Compound, Space group, System, Functional, Remark, Result
"α-quartz SiO2(0001) slab with 2.8 HF adsorbed per nm² of its initially bare, Si–O–Si-bridged face", -, "periodic surface cell, 1.44 nm² in area", r²SCAN+rVV10, "a rebuilt layer, which a real surface needn't reach", "mean net atomic charge (Bader) before modification, surface Si that gains 1 added F neighbours 3.35 e; q_Si from Bader analysis, averaged over surface Si with 1 bonded added F, after modification 3.37 e; ⟨d(Si–O)⟩ of the intact back bonds before modification for surface Si bonded to 1 of the added F atoms 1.607 Å; post-modification average Si–O back-bond distance (unbroken bonds) at surface Si sites with 1 added F 1.607 Å"
"HF/Y2O3(111) (bixbyite phase, coverage 6.2 nm⁻², clean starting surface)", -, "periodic surface cell, 1.94 nm² in area", HSE06//r²SCAN+rVV10, "a rebuilt layer, which a real surface needn't reach", "valence band maximum of the slab's upper half relative to vacuum -6.09 eV; lowest empty level of the top half of the slab, measured from vacuum -1.02 eV"
4H-SiC, P63mc, "vacancy of C, 4H polytype, charge -1, spin 1/2, on the quasi-cubic site of C, about Cs symmetry, nucleus: Si with 4 C at 1.88 to 1.90 Å, 3.11 Å from the atom with the most spin, mean of 2 alike", PBEsol on HSE06 geometries, the isotropic part lacks core polarization, ²⁹Si isotropic hyperfine coupling constant -26.4 MHz; ²⁹Si dipolar hyperfine coupling T (A∥ = a_iso + 2T) -2.30 MHz
a-InGaO (In:Ga = 1:1), -, "O atom (bonded to 2 In and 1 Ga; 3.44 Å from the defect) at interstitial H (charge -1; as H on metal; nearest metals In at 1.8 Å, Ga at 2.3 Å, Ga at 2.9 Å, In at 3.0 Å and Ga at 3.2 Å)", HSE06 on r²SCAN geometries, such values missed their lab check; a learned potential made the glass; usually not the lowest form at this charge, ¹⁷O quadrupolar coupling constant C_Q 6.85 MHz